DFT results

RPBE//r2SCAN+rVV10 gives the removal of one surface atom as SrF2(g) on hydroxylated, reconstructed SrO-terminated (001) surface of tetragonal SrTiO₃, with OH bridging two Sr and lattice OH, after replacing 5.0 OH per nm² by F (periodic surface cell, 1.21 nm² in area) (remark: not checked against measurements; an upper bound) a lowest removal energy found among the sites, with any ligands supplied by the surface of 2.67 eV.
RPBE//r2SCAN+rVV10 gives the removal of one surface atom as CO(g) on diamond(100)-(2×1), with one H on each dimer atom, after adsorbing 2.0 O per nm² (periodic surface cell, 1.01 nm² in area) (remark: not checked against measurements; a rebuilt layer, which a real surface needn't reach; an upper bound) a lowest removal energy found among the sites, with any ligands supplied by the surface of 2.59 eV.
HSE06//r2SCAN+rVV10 gives the removal of one surface atom as GeBr2(g) on Ge(111), with one H on each top Ge atom, after replacing 4.8 H per nm² by Br (1.25 nm² cell) (remark: not checked against measurements; an upper bound) a lowest removal energy found among the sites, with any ligands supplied by the surface of 3.77 eV.
RPBE//r2SCAN+rVV10 predicts that the removal of one surface atom as WO2Cl2(g) on m-WO₃(001), initially bare, θ(HCl) = 3.7 nm⁻² (periodic surface cell, 1.08 nm² in area) (remark: not checked against measurements; an upper bound) has a lowest removal energy found among the sites, with any ligands supplied by the surface of 0.61 eV.